Computed values

| compound | space group | method | result |
|---|---|---|---|
| Tl2CeUS4 | P2/m | r2SCAN+rVV10 | occupation n_6d per U atom 2.0; occupation n_5f per U atom 3.1; occupied U 5f band center relative to the valence band maximum -0.32 eV; occupation n_3p per S atom 4.6; occupied S 3p band center relative to the valence band maximum -3.58 eV |
| monoclinic NiPt6Ga2 | C2/m | r2SCAN | occupation n_4p per Ga atom 2.3; occupied Ga 4p band centre relative to EF -4.81 eV |
| tetragonal ScMg2ZrCu2Au2 | P-4m2 | r2SCAN | occupation n_3d per Sc atom 2.1; occupied Sc 3d band centre relative to EF -2.04 eV; occupation n_4d per Zr atom 3.5; occupied Zr 4d band centre relative to EF -2.25 eV; occupation n_3d per Cu atom 9.8; occupied Cu 3d band centre relative to EF -3.00 eV |
| monoclinic CoTi2S4 | C2/m | r2SCAN | occupation n_3d per Co atom 7.7; occupied Co 3d band centre relative to EF -2.14 eV; occupation n_3d per Ti atom 2.8; occupied Ti 3d band centre relative to EF -3.43 eV; occupation n_3p per S atom 4.6; occupied S 3p band centre relative to EF -4.39 eV |
| tetragonal Ba2Zn4InGe3 | P-4m2 | r2SCAN | occupation n_5p per In atom 2.7; occupied In 5p band centre relative to EF -2.80 eV; occupation n_4s per Ge atom 1.7; occupied Ge 4s band centre relative to EF -8.32 eV; occupation n_4p per Ge atom 3.9; occupied Ge 4p band centre relative to EF -2.45 eV |
| cementite-type Pd3P | - | r2SCAN | occupation n_4d per Pd atom 9.2; occupied Pd 4d band centre relative to EF -3.32 eV; occupation n_3p per P atom 3.4; occupied P 3p band centre relative to EF -5.73 eV |
| Mg4GaSn2 | P1 | r2SCAN | occupation n_5p per Sn atom 3.6; occupied Sn 5p band centre relative to EF -2.61 eV |
| monoclinic AuNb(PO4)2 | C2/m | r2SCAN | occupation n_2p per O atom 5.0; occupied O 2p band center relative to the valence band maximum -4.50 eV |
| triclinic LaMnGeO5 | P-1 | r2SCAN+U | occupation n_4s per Ge atom 0.5; occupied Ge 4s band center relative to the valence band maximum -7.81 eV; occupation n_4p per Ge atom 0.9; occupied Ge 4p band center relative to the valence band maximum -4.88 eV; occupation n_2p per O atom 5.0; occupied O 2p band center relative to the valence band maximum -3.15 eV |
| Na4Np3VS8 | R-3m | r2SCAN | occupation n_6d per Np atom 2.1; occupation n_5f per Np atom 4.1; occupied Np 5f band centre relative to EF -0.93 eV; occupation n_3d per V atom 3.7; occupied V 3d band centre relative to EF -0.99 eV; occupation n_3p per S atom 4.8 |
| monoclinic Ce2OCl3 | C2/m | r2SCAN+U | occupation n_5d per Ce atom 1.4; occupied Ce 5d band center relative to the valence band maximum -4.57 eV; occupation n_4f per Ce atom 1.2; occupied Ce 4f band center relative to the valence band maximum -1.20 eV; occupation n_2p per O atom 4.7; occupied O 2p band center relative to the valence band maximum -5.09 eV |
| triclinic C28H32Cl2MnN8O2 | P-1 | r2SCAN+rVV10 | occupation n_2p per C atom 2.7; occupied C 2p band center relative to the valence band maximum -6.34 eV; occupation n_2p per O atom 5.1; occupied O 2p band center relative to the valence band maximum -5.94 eV; occupation n_3p per Cl atom 5.7; occupied Cl 3p band center relative to the valence band maximum -2.29 eV |
| orthorhombic C3H2N6O2 | P212121 | r2SCAN+rVV10 | occupation n_2p per N atom 2.9; occupied N 2p band center relative to the valence band maximum -3.32 eV |
| monoclinic Cu3Mn3Te2O16 | Cm | r2SCAN+U | occupation n_5p per Te atom 1.2; occupied Te 5p band centre relative to EF -6.44 eV; occupation n_2p per O atom 4.9; occupied O 2p band centre relative to EF -3.63 eV |
| monoclinic SiO2 | Cm | r2SCAN | occupation n_3p per Si atom 0.9; occupied Si 3p band center relative to the valence band maximum -4.58 eV; occupation n_2p per O atom 5.2; occupied O 2p band center relative to the valence band maximum -2.71 eV |
| tetragonal Er4Co3Ga16 | P4/mmm | r2SCAN | occupation n_5d per Er atom 2.5; occupied Er 5d band centre relative to EF -3.01 eV; occupation n_3d per Co atom 8.0; occupied Co 3d band centre relative to EF -1.73 eV; occupation n_4s per Ga atom 1.0; occupied Ga 4s band centre relative to EF -6.63 eV |
| tetragonal La3Cu4P4O2 | I4/mmm | r2SCAN | occupation n_3p per P atom 3.9; occupied P 3p band centre relative to EF -3.53 eV; occupation n_2p per O atom 4.7; occupied O 2p band centre relative to EF -3.36 eV |
| La4Ni3Ag | Pmm2 | r2SCAN | occupation n_5d per La atom 2.3; occupied La 5d band centre relative to EF -1.86 eV; occupation n_4f per La atom 0.2; occupied La 4f band centre relative to EF -1.53 eV; occupation n_3d per Ni atom 8.9; occupied Ni 3d band centre relative to EF -1.77 eV |
| johannsenite (CaMnSi2O6) | - | r2SCAN+U | occupation n_3d per Mn atom 5.2; occupied Mn 3d band center relative to the valence band maximum -2.09 eV; occupation n_3p per Si atom 0.9; occupied Si 3p band center relative to the valence band maximum -6.16 eV; occupation n_2p per O atom 5.2; occupied O 2p band center relative to the valence band maximum -4.42 eV |
| BaAgZnIn2 | Imm2 | r2SCAN | occupation n_5s per In atom 1.4; occupied In 5s band centre relative to EF -5.50 eV; occupation n_5p per In atom 2.7; occupied In 5p band centre relative to EF -2.33 eV |
| orthorhombic Pd6Au5Zn | Cmmm | r2SCAN | occupation n_4d per Pd atom 9.5; occupied Pd 4d band centre relative to EF -2.13 eV; occupation n_5d per Au atom 9.7; occupied Au 5d band centre relative to EF -3.78 eV; occupation n_3d per Zn atom 10; occupied Zn 3d band centre relative to EF -6.86 eV |
| monoclinic Sr3Au3Al | C2/m | r2SCAN | occupation n_5d per Au atom 9.8; occupied Au 5d band centre relative to EF -4.85 eV; occupation n_3p per Al atom 2.7; occupied Al 3p band centre relative to EF -2.65 eV |
| YIrGe | P4/nmm | r2SCAN | occupation n_4d per Y atom 2.1; occupied Y 4d band centre relative to EF -2.44 eV; occupation n_5d per Ir atom 8.0; occupied Ir 5d band centre relative to EF -3.21 eV; occupation n_4s per Ge atom 1.4; occupied Ge 4s band centre relative to EF -9.43 eV |
| monoclinic C14H14CoN8O2 | P21/c | r2SCAN+rVV10 | occupation n_3d per Co atom 7.3; occupied Co 3d band center relative to the valence band maximum -2.00 eV; occupation n_2p per C atom 2.5; occupied C 2p band center relative to the valence band maximum -5.84 eV; occupation n_2p per O atom 4.5; occupied O 2p band center relative to the valence band maximum -4.56 eV |
| triclinic C12H20OS4 | P-1 | r2SCAN+rVV10 | occupation n_3p per S atom 3.6; occupied S 3p band center relative to the valence band maximum -3.37 eV |
| orthorhombic LaIrAl | Pnma | r2SCAN | occupation n_3p per Al atom 1.9; occupied Al 3p band centre relative to EF -3.08 eV |
| Sr4YS5 | I4/m | r2SCAN+rVV10 | occupation n_4d per Y atom 1.9; occupation n_3p per S atom 5.2; occupied S 3p band centre relative to EF -4.51 eV |
| hexagonal Ho5Ru19P12 | P-62m | r2SCAN | occupation n_5d per Ho atom 2.1; occupied Ho 5d band centre relative to EF -2.90 eV; occupation n_4d per Ru atom 7.4; occupied Ru 4d band centre relative to EF -2.66 eV; occupation n_3p per P atom 3.3; occupied P 3p band centre relative to EF -5.14 eV |
| CsAc(CO3)2 | C2/c | r2SCAN | occupation n_2p per C atom 1.4; occupied C 2p band center relative to the valence band maximum -5.70 eV; occupation n_2p per O atom 4.7; occupied O 2p band center relative to the valence band maximum -2.82 eV |
| monoclinic C4H2N2NiO5S | P21 | r2SCAN+rVV10 | occupation n_3d per Ni atom 8.2; occupied Ni 3d band center relative to the valence band maximum -1.32 eV; occupation n_2p per C atom 2.2; occupied C 2p band center relative to the valence band maximum -6.59 eV; occupation n_2p per O atom 4.8; occupied O 2p band center relative to the valence band maximum -3.82 eV |
| orthorhombic Li2CuNbS4 | Pmn21 | r2SCAN | occupation n_3d per Cu atom 9.7; occupied Cu 3d band center relative to the valence band maximum -1.29 eV; occupation n_4d per Nb atom 3.8; occupation n_3p per S atom 4.8; occupied S 3p band center relative to the valence band maximum -2.71 eV |
| orthorhombic La2Au5Si3 | Ibam | r2SCAN | occupation n_5d per La atom 2.2; occupied La 5d band centre relative to EF -2.67 eV; occupation n_4f per La atom 0.2; occupied La 4f band centre relative to EF -2.18 eV; occupation n_5d per Au atom 9.6; occupied Au 5d band centre relative to EF -5.27 eV |